Task: estimate the PBEsol (partly with r2SCAN force constants) + T-matrix and Boltzmann transport result for Co incorporated on the Si sublattice in 4H-CSi (4H, Si(h) site, charge state -2, 3 unpaired electrons, free-carrier scattering neglected, defect concentration 1×10²⁰ cm⁻³, directionally averaged) (remark: the same calculation in r2SCAN missed its lab check on dopants that give free carriers; leaves out scattering by the defect's spin or reorientation; from a small supercell, whose images affect the defect strongly).
Answer: lattice thermal conductivity κL at 300 K in the mass-only approximation for defect scattering 264 W/m-K